First-principles data

[r²SCAN] ScIn₃ on Si (001): interface energy E_int = 0.76 J/m²
[r²SCAN] Mo on InGaP₂ (110): interface energy E_int = 0.99 J/m²
[r²SCAN] ZrCr₂ on InAlP₂ (110): interface energy E_int = -0.48 J/m²
[r²SCAN] CaPb₃ on c-BN (110): interface energy E_int = 2.88 J/m²
[r²SCAN] RhGe on InGaP₂ (001): interface energy E_int = 0.72 J/m²
[r²SCAN] TiOs on β-Ga₂O₃ (001): interface energy E_int = -1.57 J/m²
[r²SCAN] Pd₂Si on AlGaN₂ (0001̄): interface energy E_int = 2.21 J/m²
[r²SCAN] Ca on AlN (101̄0): interface energy E_int = 1.33 J/m²
[r²SCAN] V₃Sb on Si (001): interface energy E_int = 1.23 J/m²
[r²SCAN] Ni₃Si on Si (001): interface energy E_int = 0.80 J/m²
[r²SCAN] ZrZn₂ on SiGe (001): interface energy E_int = 0.23 J/m²
[r²SCAN] TaAl₃ on InP (001): interface energy E_int = 0.99 J/m²